Crystal	Space group	Method	Result
Pb3TcO6	Cmc21	r2SCAN+rVV10 shifted to the HSE06 gap	calculated onset above band gap 0.15 eV; onset of direct absorption at 10 per μm 2.56 eV; direct absorption at 589 nm 2.2 per μm; efficiency of an ideal solar cell 0.5 μm thick by direct absorption 19.0 %
potassium scandium tin oxide K2Sc2SnO6	No. 12	r2SCAN	hole mass (along b) 2.5 m_e; hole mass (at 17° from a) 2.8 m_e; hole mass (at 17° from the normal to the ab plane) 9.0 m_e
cesium barium protactinium oxide CsBaPaO4	No. 107	HSE06	calculated least direct gap 5.05 eV; calculated band gap with spin-orbit coupling 4.65 eV; calculated least direct gap with spin-orbit coupling 4.69 eV
silver zinc tungsten oxide AgZn2WO6	No. 14	r2SCAN	field gradient Vzz (W) 15.8 ×10²¹ V/m²; field gradient's asymmetry (W) 0.68